PBE gives the neutral sodium vacancy (site 3 of 4) in CuAuNa$_{6}$O$_{4}$ [Cmmm, orthorhombic] (48-atom cell) a mean outward shift of the defect site's first shell of neighbours of 0.151 Å and a largest shift of a host atom of 0.406 Å.
PBE predicts that the neutral iridium vacancy (14-fold site) in GaIr$_{4}$Mg$_{2}$Sb [R$\bar{3}$m, rhombohedral] (32-atom cell) has a mean outward shift of the defect site's first shell of neighbours of -0.043 Å and a largest shift of a host atom of 0.118 Å.
PBEsol predicts that the neutral zirconium vacancy in Ti$_{3}$ZrN$_{4}$ [Pm$\bar{3}$m, cubic] (32-atom cell) has a mean outward shift of the defect site's first shell of neighbours of -0.026 Å and a largest shift of a host atom of 0.109 Å.
PBEsol predicts that neutral niobium on the tantalum site in NbTaLi$_{2}$O$_{6}$ [R3, rhombohedral] (40-atom cell) has a mean outward shift of the defect site's first shell of neighbours of -0.001 Å and a largest shift of a host atom of 0.026 Å.
PBEsol gives neutral aluminum on the copper site (next to 8 Al, 5 Cu and 1 Rh) in Al$_{6}$Cu$_{5}$Rh [Pmmm, orthorhombic] (24-atom cell) a mean outward shift of the defect site's first shell of neighbours of 0.037 Å and a largest shift of a host atom of 0.188 Å.
LDA predicts that the neutral arsenic vacancy in InGaAsSb [P3m1, trigonal] (36-atom cell) has a mean outward shift of the defect site's first shell of neighbours of -0.432 Å and a largest shift of a host atom of 0.645 Å.
PBEsol predicts that the neutral nitrogen vacancy (next to 6 In) in In$_{2}$Sc$_{3}$N$_{5}$ [R$\bar{3}$m, rhombohedral] (30-atom cell) has a mean outward shift of the defect site's first shell of neighbours of 0.019 Å and a largest shift of a host atom of 0.047 Å.
r2SCAN predicts that the neutral gallium vacancy (site 5 of 5) in Ga$_{5}$As$_{3}$Sb$_{2}$ [Cm, monoclinic] (30-atom cell) has a mean outward shift of the defect site's first shell of neighbours of -0.328 Å and a largest shift of a host atom of 0.402 Å.
PBEsol predicts that neutral manganese on the nickel site (next to 4 Mn, 6 Ni and 2 Pt) in Ni$_{3}$Pt$_{3}$Mn$_{2}$ [P4mm, tetragonal] (32-atom cell) has a mean outward shift of the defect site's first shell of neighbours of -0.001 Å and a largest shift of a host atom of 0.032 Å.
PBE gives the neutral oxygen vacancy (next to 1 Fe, 2 Ni and 1 Zn) in NiFeZnO$_{4}$ [Imma, orthorhombic] (28-atom cell) a mean outward shift of the defect site's first shell of neighbours of 0.005 Å and a largest shift of a host atom of 0.098 Å.
LDA predicts that a neutral W vacancy (next to 3 C and 3 N) in NbW2C2N [P3m1] (24-atom cell) has a mean outward shift of the defect site's first shell of neighbours of 0.101 Å and a largest shift of a host atom of 0.145 Å.
LDA predicts that a neutral Si vacancy in beta-Si3N4 [P63/m] (28-atom cell) has a mean outward shift of the defect site's first shell of neighbours of 0.129 Å and a largest shift of a host atom of 0.181 Å.
PBE+D3(BJ) gives neutral sulfur on the selenium site in Mo$_{2}$S$_{3}$Se [P$\bar{3}$m1, trigonal] (36-atom cell) a mean outward shift of the defect site's first shell of neighbours of -0.033 Å and a largest shift of a host atom of 0.034 Å.
PBEsol predicts that the neutral nitrogen vacancy (site 2 of 4) in GeSi$_{2}$N$_{4}$ [P2$_{1}$/m, monoclinic] (28-atom cell) has a mean outward shift of the defect site's first shell of neighbours of -0.110 Å and a largest shift of a host atom of 0.232 Å.
LDA predicts that the neutral magnesium vacancy in ZnMgO$_{2}$ [P$\bar{4}$m2, tetragonal] (32-atom cell) has a mean outward shift of the defect site's first shell of neighbours of 0.192 Å and a largest shift of a host atom of 0.199 Å.
PBE+D3(BJ) gives neutral selenium on the molybdenum site (next to 5 S and 1 Se) in Mo$_{2}$W$_{2}$S$_{5}$Se$_{3}$ [Pm, monoclinic] (24-atom cell) a mean outward shift of the defect site's first shell of neighbours of 0.074 Å and a largest shift of a host atom of 0.131 Å.
PBEsol predicts that a neutral As vacancy (next to 4 Al) in GaAl3As4 [Amm2] (32-atom cell) has a mean outward shift of the defect site's first shell of neighbours of -0.293 Å and a largest shift of a host atom of 0.398 Å.
PBE predicts that neutral aluminum on the yttrium site in Al$_{2}$YInN$_{4}$ [P$\bar{4}$2m, tetragonal] (32-atom cell) has a mean outward shift of the defect site's first shell of neighbours of -0.249 Å and a largest shift of a host atom of 0.250 Å.
PBEsol predicts that a neutral Y vacancy in Y2Sc2InN5 [C2/m] (30-atom cell) has a mean outward shift of the defect site's first shell of neighbours of 0.152 Å and a largest shift of a host atom of 0.186 Å.
PBEsol predicts that a neutral Sc-on-Ta antisite in ScTaC2 [P63/mmc] (32-atom cell) has a mean outward shift of the defect site's first shell of neighbours of 0.051 Å and a largest shift of a host atom of 0.317 Å.
PBEsol gives the neutral aluminum vacancy (site 5 of 5) in Al$_{10}$MoW [P312, trigonal] (36-atom cell) a mean outward shift of the defect site's first shell of neighbours of -0.028 Å and a largest shift of a host atom of 0.144 Å.
PBE gives a neutral Cd vacancy in CdZn3O4 [P3m1] (32-atom cell) a mean outward shift of the defect site's first shell of neighbours of 0.072 Å and a largest shift of a host atom of 0.222 Å.
LDA predicts that the neutral silicon vacancy (site 2 of 7) in Ge$_{3}$Si$_{7}$ [Cm, monoclinic] (30-atom cell) has a mean outward shift of the defect site's first shell of neighbours of -0.324 Å and a largest shift of a host atom of 0.344 Å.
PBEsol gives a neutral Al vacancy (next to 11 Al and 1 Cu) in CuAl4 [Immm] (35-atom cell) a mean outward shift of the defect site's first shell of neighbours of -0.060 Å and a largest shift of a host atom of 0.123 Å.
r2SCAN predicts that a neutral O vacancy (next to 2 Ga) in Sc2InGaO6 [Cm] (30-atom cell) has a mean outward shift of the defect site's first shell of neighbours of -0.348 Å and a largest shift of a host atom of 0.398 Å.
PBEsol gives the neutral gallium vacancy in Al$_{2}$GaInO$_{6}$ [R3, rhombohedral] (40-atom cell) a mean outward shift of the defect site's first shell of neighbours of 0.157 Å and a largest shift of a host atom of 0.186 Å.
PBE+D3(BJ) predicts that neutral gallium on the tellurium site (site 1 of 3) in Ga$_{4}$Te$_{3}$Se [P3m1, trigonal] (under +2.25% of biaxial strain in the (0001) plane, 32-atom cell) has a mean outward shift of the defect site's first shell of neighbours of 0.032 Å and a largest shift of a host atom of 0.075 Å.
PBE predicts that the neutral selenium vacancy (5-fold site) in MnNi$_{6}$Se$_{8}$ [Fm$\bar{3}$m, cubic] (30-atom cell) has a mean outward shift of the defect site's first shell of neighbours of 0.187 Å and a largest shift of a host atom of 0.446 Å.
LDA gives a neutral Al vacancy (site 2 of 4) in Ta2NbAl9 [C2/m] (24-atom cell) a mean outward shift of the defect site's first shell of neighbours of -0.052 Å and a largest shift of a host atom of 0.134 Å.
PBE gives the neutral gallium vacancy (site 3 of 4) in AlGa$_{4}$PAs$_{4}$ [P1, triclinic] (30-atom cell) a mean outward shift of the defect site's first shell of neighbours of -0.238 Å and a largest shift of a host atom of 0.253 Å.
PBEsol predicts that a neutral Ta vacancy in TaMo [Cmmm] (32-atom cell) has a mean outward shift of the defect site's first shell of neighbours of -0.070 Å and a largest shift of a host atom of 0.092 Å.
PBE predicts that the neutral nitrogen vacancy in Ge$_{3}$N$_{4}$ [I$\bar{4}$3d, cubic] (28-atom cell) has a mean outward shift of the defect site's first shell of neighbours of -0.089 Å and a largest shift of a host atom of 0.137 Å.